Simulation summary

## hexagonal gallium(III) nitride, (Be$_{\mathrm{Ga}}$–Be$_{\mathrm{Ga}}$) defect complex, charge -1, spin 1/2, about Cs symmetry, nucleus: N with 1 Be at 1.77 Å and 2 Ga at 1.94 Å, with the most spin
DD-PBE0 on HSE06 geometries results
a$_{iso}$(¹⁴N): 24.9 MHz
¹⁴N anisotropic hyperfine constant b (A∥ = a + 2b): 36.6 MHz
¹⁴N quadrupole coupling constant e²qQ/h: 4.66 MHz
integrated spin magnetization in the atom's Voronoi volume: 0.798 electrons